Computed values

Within LAK with a full core hole on r²SCAN geometries, an O atom (neighbours Zn at 1.99 Å (which has 4 O), In at 2.09 Å (6 O), In at 2.11 Å (4 O), In at 2.22 Å (6 O); 3.51 Å from the defect) at an O vacancy (charge 0; the missing O was bonded to 3 In; nearest metals In at 1.7 Å, In at 2.1 Å, In at 3.4 Å, In at 3.6 Å and In at 3.8 Å) in amorphous ternary oxide containing indium and zinc in a mole ratio of 2 to 1 (remark: such values missed their lab check; a learned potential made the glass; it may ionize in a larger cell) is found to have a shift of the onset of the O K-edge absorption (relative to the same atom without the defect) of 0.23 eV and a shift of the centroid of the O K-edge absorption (relative to the same atom without the defect) of -0.09 eV.